DD-r2SCAN gives Se on Si's site next to Sn on Si's site in diamond cubic Si (space group Fd-3m) (net spin 1 μB at charge +1 and 0 μB at charge 0) (remark: from an extrapolated curve; such barriers missed their lab check, and real ones can be far lower) a classical electron trapping barrier from configuration-coordinate potential energy curves, defect charge +1 before capture of 1.42 eV.
HSE06 predicts that N incorporated on the O sublattice in cubic In₂O₃ (total spin moment of 1 μB in the +2 charge state and 0 μB in the +1 charge state) (remark: one charge is never the lowest (negative U); the host also self-traps holes; such barriers missed their lab check, and real ones can be far lower) has a classical barrier to hole trapping by the defect in charge state +1, from configuration-coordinate curves of 0.03 eV and a nonradiative hole capture barrier in the Marcus approximation, charge state +1 before capture of 0.01 eV.
HSE06 gives a complex of a Ga vacancy defect and Si incorporated on the Ga sublattice in wurtzite GaN (total spin moment of 1 μB in the -1 charge state and 0 μB in the -2 charge state) (remark: from an extrapolated curve; such barriers missed their lab check, and real ones can be far lower) a classical barrier to hole trapping by the defect in charge state -2, from configuration-coordinate curves of 1.27 eV.
HSE06 predicts that Pt incorporated on the Ti sublattice in rutile TiO₂ (total spin moment of 1 μB in the -1 charge state and 0 μB in the -2 charge state) (remark: the spin is unsure; depends on the cell's size; such barriers missed their lab check, and real ones can be far lower) has a classical electron trapping barrier from configuration-coordinate potential energy curves, defect charge -1 before capture of 0.01 eV and a Marcus barrier for conduction-band electron capture by the -1 charge state of 0.01 eV.
r2SCAN gives a complex of an O vacancy defect and Mg incorporated on the Hf sublattice in m-HfO₂ (O site type: 3 × Hf at mean 2.08 Å, spin polarization 0 μB at q = +2 and 1 μB at q = +1) (remark: one charge is never the lowest (negative U); one vibration describes it poorly; the host also self-traps holes; such barriers missed their lab check, and real ones can be far lower) a classical barrier to hole trapping by the defect in charge state +1, from configuration-coordinate curves of 0.74 eV.
HISS gives a complex of a Si vacancy defect and P incorporated on the Si sublattice in alpha-quartz SiO₂ (total spin moment of 0 μB in the -1 charge state and 1 μB in the -2 charge state) (remark: a lower electronic state was found; one charge is never the lowest (negative U); one vibration describes it poorly; such barriers missed their lab check, and real ones can be far lower) a classical electron trapping barrier from configuration-coordinate potential energy curves, defect charge -1 before capture of 0.21 eV.
r2SCAN predicts that a complex of an O vacancy defect and F incorporated on the O sublattice in corundum (Al₂O₃) (μ_tot(q = +3) = 0 μB, μ_tot(q = +2) = 1 μB, q = +3 in a metastable atomic configuration) (remark: the pair isn't bound at some charges; such barriers missed their lab check, and real ones can be far lower) has a classical electron trapping barrier from configuration-coordinate potential energy curves, defect charge +3 before capture of 2.20 eV, a Marcus barrier for conduction-band electron capture by the +3 charge state of 1.90 eV, a classical barrier to hole trapping by the defect in charge state +2, from configuration-coordinate curves of 0.08 eV and a nonradiative hole capture barrier in the Marcus approximation, charge state +2 before capture of 0.07 eV.
r2SCAN predicts that an Y vacancy defect in cubic Y₂O₃ (space group Ia3̄, #206) (Y sublattice position coordinated by 6 O atoms, mean separation 2.28 Å, total spin magnetization 0 μB (charge state -1), 1 μB (charge state -2), metastable state of the -2 defect) (remark: one charge is never the lowest (negative U); one vibration describes it poorly; the host also self-traps holes; from an extrapolated curve; such barriers missed their lab check, and real ones can be far lower) has a classical barrier to hole trapping by the defect in charge state -2, from configuration-coordinate curves of 0.00 eV.